Q: What does HISS give for interstitial H in amorphous In-Ga-Sn oxide (In:Ga:Sn = 1:1:1) (remark: a learned potential made the glass; not checked against measurements)?
A: The width (standard deviation) of the distribution of (+1/-1) transition levels over sites (charge -1 limited to the hydride form) is 0.20 eV.

Task: estimate the HISS result for V_O in a-In-Si-O (In:Si = 14:1) (remark: a learned potential made the glass; not checked against measurements; leaves out sites that trap nothing; some of its traps are shallow in r2SCAN, and may ionise in a larger cell).
Answer: σ of ε(+2/0) over sites 0.51 eV, site-to-site variation (standard deviation) of the +2/0 level, after any energetically favorable hop at each charge 0.36 eV and standard deviation over sites of the +2/0 transition level, both charges at one site 0.32 eV

Task: estimate the DD-PBE0 result for one H sitting in an O vacancy of amorphous In-Si oxide having In:Si = 5:1 (remark: a learned potential made the glass; not checked against measurements; some of its traps are shallow in r2SCAN, and may ionise in a larger cell; leaves out sites that trap nothing; at some sites another trap is over 1 eV lower).
Answer: σ of ε(+1/-1) over sites 0.34 eV and site-to-site variation (standard deviation) of the +1/-1 level, after any energetically favorable hop at each charge 0.32 eV

Q: What does HSE06 (relaxed in HSE06) give for interstitial H in amorphous In-Sn-Zn oxide (In:Sn:Zn = 3:1:2) (remark: a learned potential made the glass; not checked against measurements; the RPA puts such levels lower in energy; some of its traps are shallow in r2SCAN, and may ionise in a larger cell)?
A: The σ of ε(+1/-1) over sites is 0.15 eV and the site-to-site variation (standard deviation) of the +1/-1 level, after any energetically favorable hop at each charge is 0.14 eV.